First-principles data

Ag2AlInSTe3 (P1) by HSE -> volume per atom 29.8 Å3/atom